With LDA on r²SCAN+rVV10 geometries, we obtain for a short-circuited capacitor of tetragonal P4mm KNbO3(001) with Rh-terminated RhAl(001) electrodes (monodomain ferroelectric of 17 cation planes with KO terminations, CsCl-type RhAl epitaxially strained to it, atomically sharp interfaces) (remark: not checked against measurements; the electrode is strained by up to 5.6%; carriers spilled into the film in r2SCAN+rVV10, so barriers and fields reflect a pinned band edge, not the interface) an out-of-plane internal field E_int in the film (positive if parallel to the polarization) of -2.5 MV/cm.
Calculations on tetragonal (P4mm) PbZr0.5Ti0.5O3(001) sandwiched between RuO2-terminated SrRuO3(001) electrodes under short-circuit conditions (17 cation planes thick, ending in PbO, ordered alloy, cubic perovskite SrRuO3 strained to fit the film, abrupt single-domain model) with RPBE on r²SCAN+rVV10 geometries (remark: not checked against measurements; sensitive to spin) yield an out-of-plane internal field E_int in the film (positive if parallel to the polarization) of -3.2 MV/cm.
Calculations on a metal-ferroelectric-metal stack of (001)-oriented P4mm BaTiO3 and Pt(001) electrodes at zero bias (17 cation planes thick, ending in BaO, at -3% biaxial strain, fcc Pt strained to fit the film, single domain) with r²SCAN+rVV10 (remark: not checked against measurements; an interface reacted) yield an out-of-plane internal field E_int in the film (positive if parallel to the polarization) of 0.9 MV/cm.
Calculations on a shorted MIM structure with TiN(001) plates and a (001)-oriented P4mm BaTiO3 insulator (17 cation planes thick, ending in TiO2, rock-salt TiN strained to fit the film, abrupt single-domain model) with RPBE on r²SCAN+rVV10 geometries (remark: not checked against measurements; the electrode is strained by up to 6.1%; carriers spilled into the film in r2SCAN+rVV10, so barriers and fields reflect a pinned band edge, not the interface) yield an out-of-plane internal field E_int in the film (positive if parallel to the polarization) of -0.6 MV/cm.
Calculations on a shorted capacitor of polar (Pca21) Hf0.5Zr0.5O2 (001) between Au(111) electrodes (8 cation planes thick, ordered alloy, fcc Au strained to fit the film, abrupt single-domain model, polarization counted from cubic fluorite) with r²SCAN+rVV10 (remark: not checked against measurements; an electrode reconstructed) yield an out-of-plane internal field E_int in the film (positive if parallel to the polarization) of -0.1 MV/cm.
Calculations on a metal-ferroelectric-metal stack of (001)-oriented P4mm BaTiO3 and Fe(001) electrodes at zero bias (monodomain ferroelectric of 17 cation planes with TiO2 terminations, bcc iron epitaxially strained to it, atomically sharp interfaces) with r²SCAN+rVV10 (remark: not checked against measurements; carriers spilled into the film in r2SCAN+rVV10, so barriers and fields reflect a pinned band edge, not the interface) yield an out-of-plane internal field E_int in the film (positive if parallel to the polarization) of -0.8 MV/cm.
With PBEsol on r²SCAN+rVV10 geometries, we obtain for a shorted capacitor of polar (Pca21) ZrO2 (001) between Al(111) electrodes (8 cation planes thick, fcc Al strained to fit the film, abrupt single-domain model, polarization counted from cubic fluorite) (remark: not checked against measurements; the electrode is strained by up to 6.5%) an out-of-plane internal field E_int in the film (positive if parallel to the polarization) of 0.4 MV/cm.
With PBEsol on r²SCAN+rVV10 geometries, we obtain for a shorted capacitor of wurtzite GaN (0001) between Au(111) electrodes (8 cation planes thick, fcc Au strained to fit the film, abrupt single-domain model) (remark: not checked against measurements) an out-of-plane internal field E_int in the film (positive if parallel to the polarization) of -4.0 MV/cm.
With PBEsol on r²SCAN+rVV10 geometries, we obtain for a shorted capacitor of wurtzite Al0.67Sc0.33N (0001) on Pt(111) and under Ti-ended TiN(111) (8 cation planes thick, ordered alloy with zigzag chains of the rarer cation, fcc Pt and rock-salt TiN strained to fit the film, abrupt single-domain model, polarized away from the top interface) (remark: not checked against measurements; the top electrode is strained by up to 5.6%) an out-of-plane internal field E_int in the film (positive if parallel to the polarization) of 8.0 MV/cm.
With TASK on r²SCAN+rVV10 geometries, we obtain for an IrAl(110)/Pca2_1-ZrO2(001)/IrAl(110) heterostructure under short-circuit boundary conditions (8 cation layers, mismatch taken up by straining the CsCl-type IrAl, abrupt interfaces, no domain walls, P = 0 taken at cubic fluorite) (remark: not checked against measurements; sensitive to the k-mesh) an out-of-plane internal field E_int in the film (positive if parallel to the polarization) of 0.8 MV/cm.
Calculations on the Ag/o-Hf0.5Zr0.5O2/Ag stack in short circuit ((001)-oriented Pca2_1 film, (111)-oriented metal) (single-domain ordered-alloy film of 8 cation layers, abrupt interfaces, fcc-Ag coherently strained to the film, cubic fluorite as the polarization reference) with TASK on r²SCAN+rVV10 geometries (remark: not checked against measurements) yield an out-of-plane internal field E_int in the film (positive if parallel to the polarization) of 1.6 MV/cm.
With RPBE on r²SCAN+rVV10 geometries, we obtain for the Nb/o-Hf0.5Zr0.5O2/Nb stack in short circuit ((001)-oriented Pca2_1 film, (110)-oriented metal) (thickness 8 cation planes, chemically ordered alloy, bcc-Nb strained in plane to the ferroelectric, atomically sharp interfaces, monodomain, polarization with respect to the cubic fluorite phase) (remark: not checked against measurements) an out-of-plane internal field E_int in the film (positive if parallel to the polarization) of -1.1 MV/cm.
Calculations on a shorted capacitor of wurtzite Al0.67Sc0.33N (0001) on Ti-ended TiN(111) and under Al(111) (8 cation planes thick, ordered alloy with zigzag chains of the rarer cation, rock-salt TiN and fcc Al strained to fit the film, abrupt single-domain model, polarized toward the top interface) with PBEsol on r²SCAN+rVV10 geometries (remark: not checked against measurements; the bottom electrode is strained by up to 5.6%) yield an out-of-plane internal field E_int in the film (positive if parallel to the polarization) of 2.1 MV/cm.
With r²SCAN+rVV10, we obtain for a polar orthorhombic ZrO2(111) thin film (space group Pca2_1) with nickel (111) top and bottom electrodes shorted together (6 cation layers, mismatch taken up by straining the fcc Ni, abrupt interfaces, no domain walls, P = 0 taken at cubic fluorite) (remark: not checked against measurements) an out-of-plane internal field E_int in the film (positive if parallel to the polarization) of 0.8 MV/cm.
With RPBE on r²SCAN+rVV10 geometries, we obtain for a metal-ferroelectric-metal stack of (001)-oriented P4mm PbTiO3 and Pt(001) electrodes at zero bias (17 cation planes thick, ending in PbO, fcc Pt strained to fit the film, abrupt single-domain model, with Sr in place of all the outermost cations at its top interface, polarized toward the top interface) (remark: not checked against measurements; carriers spilled into the film in r2SCAN+rVV10, so barriers and fields reflect a pinned band edge, not the interface) an out-of-plane internal field E_int in the film (positive if parallel to the polarization) of -4.0 MV/cm.
With TASK on r²SCAN+rVV10 geometries, we obtain for the Rh(110)/w-Al0.67Sc0.33N(0001)/Rh(110) capacitor in short circuit (single-domain film of 8 cation layers, minority cations ordered in zigzag chains, sharp interfaces, fcc Rh electrodes strained to the film lattice) (remark: not checked against measurements; the electrode is strained by up to 5.0%) an out-of-plane internal field E_int in the film (positive if parallel to the polarization) of -5.9 MV/cm.
Calculations on tetragonal (P4mm) BaTiO3(001) sandwiched between SrO-terminated SrRuO3(001) electrodes under short-circuit conditions (thickness 13 cation planes, terminated by TiO2, SrRuO3 in the cubic perovskite structure strained to match the ferroelectric, abrupt junctions, single-domain state) with RPBE on r²SCAN+rVV10 geometries (remark: not checked against measurements) yield an out-of-plane internal field E_int in the film (positive if parallel to the polarization) of -2.1 MV/cm.
With LDA on r²SCAN+rVV10 geometries, we obtain for the LaNiO3(001)/Pca2_1-Hf0.5Zr0.5O2(001)/LaNiO3(001) heterostructure in short circuit with NiO2 electrode termination at both interfaces (8 cation planes thick, ordered alloy, cubic perovskite LaNiO3 strained to fit the film, abrupt single-domain model, polarization counted from cubic fluorite) (remark: not checked against measurements; the electrode is strained by up to 6.2%; an electrode reconstructed; a band edge is near the Fermi level in r2SCAN+rVV10, so carriers may spill into the film) an out-of-plane internal field E_int in the film (positive if parallel to the polarization) of -1.2 MV/cm.
Calculations on an orthorhombic (Pca2_1) Hf0.5Zr0.5O2(001) ferroelectric capacitor with N-terminated VN(111) electrodes at zero bias (single-domain ordered-alloy slab with 8 cation planes, rock-salt-structured VN strained to match it, abrupt contacts, P = 0 for cubic fluorite) with LDA on r²SCAN+rVV10 geometries (remark: not checked against measurements; an electrode reconstructed; sensitive to spin) yield an out-of-plane internal field E_int in the film (positive if parallel to the polarization) of 5.4 MV/cm.
With LDA on r²SCAN+rVV10 geometries, we obtain for a shorted capacitor of polar (Pca21) Hf0.5Zr0.5O2 (001) between Mo(110) electrodes (8 cation planes thick, ordered alloy, bcc Mo strained to fit the film, abrupt single-domain model, polarization counted from cubic fluorite, with 1 O removed for each outermost cation at its top interface, polarized away from the top interface) (remark: not checked against measurements) an out-of-plane internal field E_int in the film (positive if parallel to the polarization) of 0.8 MV/cm.
Calculations on an orthorhombic (Pca2_1) HfO2(001) ferroelectric capacitor with C-terminated TaC(111) electrodes at zero bias (8 cation planes thick, rock-salt TaC strained to fit the film, single domain, polarization counted from cubic fluorite) with RPBE on r²SCAN+rVV10 geometries (remark: not checked against measurements; an electrode reconstructed; an interface reacted) yield an out-of-plane internal field E_int in the film (positive if parallel to the polarization) of 2.5 MV/cm.
With r²SCAN+rVV10, we obtain for the Mo/o-HfO2/Mo stack in short circuit ((001)-oriented Pca2_1 film, (110)-oriented metal) (8 cation layers thick, bcc Mo strained to match the film, single domain with abrupt interfaces, polarization relative to cubic fluorite) (remark: not checked against measurements) an out-of-plane internal field E_int in the film (positive if parallel to the polarization) of 1.3 MV/cm.
Calculations on the SrNbO3(001)/wz-AlN(0001)/SrNbO3(001) heterostructure in short circuit with NbO2 electrode termination at both interfaces (cubic-phase perovskite SrNbO3 strained onto a film of 8 cation planes, atomically abrupt contacts, single-domain state) with TASK on r²SCAN+rVV10 geometries (remark: not checked against measurements; the electrode is strained by up to 5.7%; an electrode reconstructed) yield an out-of-plane internal field E_int in the film (positive if parallel to the polarization) of -2.7 MV/cm.
With PBEsol on r²SCAN+rVV10 geometries, we obtain for a shorted capacitor of tetragonal (P4mm) BaTiO3 (001) between Ni-ended NiAl(001) electrodes (16 cation planes thick, ending in TiO2 below and BaO above, CsCl-type NiAl strained to fit the film, abrupt single-domain model, polarized toward the top interface) (remark: not checked against measurements; a band edge is near the Fermi level in r2SCAN+rVV10, so carriers may spill into the film) an out-of-plane internal field E_int in the film (positive if parallel to the polarization) of -0.1 MV/cm.
Calculations on a shorted capacitor of tetragonal (P4mm) BaTiO3 (001) between V(001) electrodes (17 cation planes thick, ending in TiO2, bcc V strained to fit the film, abrupt single-domain model) with PBEsol on r²SCAN+rVV10 geometries (remark: not checked against measurements; the electrode is strained by up to 5.9%; carriers spilled into the film in r2SCAN+rVV10, so barriers and fields reflect a pinned band edge, not the interface) yield an out-of-plane internal field E_int in the film (positive if parallel to the polarization) of -0.6 MV/cm.
Calculations on a shorted capacitor of polar (Pca21) Hf0.5Zr0.5O2 (001) on Ti-ended TiN(111) and under W(110) (8 cation planes thick, ordered alloy, rock-salt TiN and bcc W strained to fit the film, abrupt single-domain model, polarization counted from cubic fluorite, polarized toward the top interface) with RPBE on r²SCAN+rVV10 geometries (remark: not checked against measurements) yield an out-of-plane internal field E_int in the film (positive if parallel to the polarization) of 3.9 MV/cm.
Calculations on a shorted capacitor of polar (Pca21) Hf0.5Zr0.5O2 (111) between Ru(0001) electrodes (6 cation planes thick, ordered alloy, hcp Ru strained to fit the film, abrupt single-domain model, polarization counted from cubic fluorite, with 1/4 O added for each outermost cation at its top interface, polarized away from the top interface) with LDA on r²SCAN+rVV10 geometries (remark: not checked against measurements) yield an out-of-plane internal field E_int in the film (positive if parallel to the polarization) of 0.8 MV/cm.
Calculations on a short-circuited MoN(0001)/GaN(0001)/MoN(0001) capacitor with a wurtzite film and N-terminated electrodes (t_FE = 8 cation layers, MoN (NiAs type) strained to match the FE, single domain, abrupt metal/FE interfaces) with PBEsol in Quantum ESPRESSO on r²SCAN+rVV10 geometries (remark: not checked against measurements; an electrode reconstructed; carriers spilled into the film in r2SCAN+rVV10, so barriers and fields reflect a pinned band edge, not the interface) yield an out-of-plane internal field E_int in the film (positive if parallel to the polarization) of 11.7 MV/cm.
Calculations on a wurtzite AlN(0001) film sandwiched between C-terminated TiC(111) electrodes under short-circuit conditions (single-domain film of 8 cation layers, sharp interfaces, rocksalt TiC electrodes strained to the film lattice) with r²SCAN+rVV10 (remark: not checked against measurements) yield an out-of-plane internal field E_int in the film (positive if parallel to the polarization) of 15.5 MV/cm.
With RPBE on r²SCAN+rVV10 geometries, we obtain for a shorted capacitor of tetragonal (P4mm) PbTiO3 (001) between MoO2-ended SrMoO3(001) electrodes (17 cation planes thick, ending in PbO, cubic perovskite SrMoO3 strained to fit the film, abrupt single-domain model) (remark: not checked against measurements; sensitive to the k-mesh; carriers spilled into the film in r2SCAN+rVV10, so barriers and fields reflect a pinned band edge, not the interface) an out-of-plane internal field E_int in the film (positive if parallel to the polarization) of -2.7 MV/cm.
With LDA on r²SCAN+rVV10 geometries, we obtain for a shorted capacitor of wurtzite AlN (0001) between Al(111) electrodes (8 cation planes thick, fcc Al strained to fit the film, abrupt single-domain model) (remark: not checked against measurements; an electrode reconstructed) an out-of-plane internal field E_int in the film (positive if parallel to the polarization) of 0.4 MV/cm.
Calculations on a short-circuited capacitor of tetragonal P4mm KNbO3(001) with Ir-terminated IrAl(001) electrodes (monodomain ferroelectric of 17 cation planes with KO terminations, CsCl-type IrAl epitaxially strained to it, atomically sharp interfaces) with LDA on r²SCAN+rVV10 geometries (remark: not checked against measurements; the electrode is strained by up to 6.1%; sensitive to the k-mesh; carriers spilled into the film in r2SCAN+rVV10, so barriers and fields reflect a pinned band edge, not the interface) yield an out-of-plane internal field E_int in the film (positive if parallel to the polarization) of -2.1 MV/cm.